Q: What does DFT (PBEsol) give for Cu$_{2}$HgGeSeS$_{2}$Te (Cm)?
A: The atomic volume is 22 A^3/atom.